Calculated properties

| Crystal | System | Theory | Remark | Intrinsic-atomic-orbital (IAO) charge of Si (ground state) [e] |
|---|---|---|---|---|
| SiO2 on Si(111) | Si atom (bonded to 3 O at 1.61 to 1.64 Å; 0.0 Å from the defect's centre; 4.8 Å into the amorphous SiO2 from the interface) at a Si dangling bond (backed by three O) (charge 0; spin moment 1 μB; 4.8 Å into the amorphous SiO2 from the interface) in a stack | DFT-HSE06 | one small model of the interface | 1.40 |